First-principles data

| compound | symmetry | theory | result |
|---|---|---|---|
| Ba2V3F10 | No. 12 | r2SCAN+U | conduction-band effective mass along b 0.52 mₑ; electron effective mass at 25° from c* 0.54 mₑ; electron effective mass at 6° from [10−1] 0.59 mₑ |
| Tl3Bi3NpS8 | No. 166 | r2SCAN+rVV10 | in-plane electron effective mass m*ab 0.24 mₑ; effective electron mass in the c direction 0.23 mₑ |